DFT results

With the Boltzmann equation for a metal (on r2SCAN's electron-phonon coupling, with PBEsol's spin-orbit correction), we obtain for Mg2 N6 Ti3 W1 in R3m (spin-orbit: if heavy) a phonon-limited resistivity at 300 K of 107.58 μΩ cm, a phonon-limited resistivity at 300 K along the best direction in r2SCAN, with any correction for spin-orbit coupling of 73.81 μΩ cm, a ratio of the highest to the lowest resistivity by direction in r2SCAN, with any correction for spin-orbit coupling of 17.16, a mean free path of electrons at 300 K in r2SCAN, with any correction for spin-orbit coupling of 2.8 nm, a Drude lifetime of the electrons at 300 K in r2SCAN, with any correction for spin-orbit coupling of 5.8 fs and a resistivity at 300 K of a square wire 8 nm wide in r2SCAN, with any correction for spin-orbit coupling of 85.3 μΩ cm. With r2SCAN meta-GGA, we obtain for B8 Cu4 Ti5 in Immm a density of 5.83 g/cm³, an energy above competing phases of 25 meV/atom, a cohesive energy of 6.00 eV/atom and a states at Fermi level of 0.22 per eV per atom. Calculations on In4 S3 in C2/m (temperature: 600, bands: hse06, doping: 19) with Boltzmann transport at a constant relaxation time (r2SCAN's bands fitted to HSE06's, with spin-orbit coupling) yield a Seebeck coefficient with 10¹⁹ holes per cm³ at 600 K from the bands alone of 351 μV/K, a conductivity mass with 10¹⁹ holes per cm³ at 600 K of 0.87 mₑ, a complexity factor with 10¹⁹ holes per cm³ at 600 K of 0.8, a peak power factor with holes at 600 K for 10 fs of 7.7 μW/(cm K²), a peak power factor with holes at 600 K for 10 fs along the best axis of 10.1 μW/(cm K²) and a ratio of the best axis's peak power factor with holes at 600 K to the worst axis's at that doping of 2.1. With r2SCAN+U, we obtain for Cu2 Ni1 O4 in C2/c a largest atomic moment of 1.68 μB, a magnetisation of 0.00 T and a lead of parallel spins over the best other order of -12 meV per magnetic atom. With r2SCAN+rVV10, we obtain for Cu2 K1 Te4 V1 in Ama2 a density of 5.23 g/cm³, an energy above competing phases of 28 meV/atom and a cohesive energy of 3.50 eV/atom. With a learned potential, on a structure that the potential relaxed and DFT didn't, we obtain for AlNb2WO8 in Pc a volume by a learned potential, on a structure that it relaxed and DFT didn't of 10.73 Å³ per atom, a formation energy by a learned potential, on a structure that it relaxed and DFT didn't of -2.713 eV per atom and an energy above rivals by a learned potential, on a structure that it relaxed and DFT didn't of 72 meV per atom. With r2SCAN+U with independent particles and r2SCAN+U's gap, where absorption reaches 1 per μm, we obtain for 2H delafossite CuFeO2 (remark: by direct transitions alone, 0.10 eV above the indirect gap) a photon energy at which absorption reaches 1 per μm of 1.14 eV. Calculations on Ag2 Au3 Fe3 in P4/mmm with r2SCAN meta-GGA yield a volume of 15.4 Å³/atom.